Calculated properties

YTi2O5 (space group Pmn21, No. 31) by Meep, on r2SCAN+U with the gap of HSE06 => wire grid's extinction ratio at 365 nm 0.7 dB, wire grid's transmittance at 365 nm 94 %
Sc4MgHfOs4 (space group P4/mmm, No. 123) by Meep, on r2SCAN => wire grid's extinction ratio at 365 nm 38.1 dB, wire grid's transmittance at 365 nm 63 %
TiTaRe2 (space group Fm-3m) by Meep, on r2SCAN => wire grid's extinction ratio at 365 nm 56.9 dB, wire grid's transmittance at 365 nm 57 %
Sr3AuSi5 (space group P-62m, No. 189) by Meep, on r2SCAN => wire grid's extinction ratio at 365 nm 27.6 dB, wire grid's transmittance at 365 nm 66 %
Li2In3Si2Sb (space group Imm2, No. 44) by Meep, on r2SCAN with the gap of HSE06 => wire grid's extinction ratio at 365 nm 52.3 dB, wire grid's transmittance at 365 nm 57 %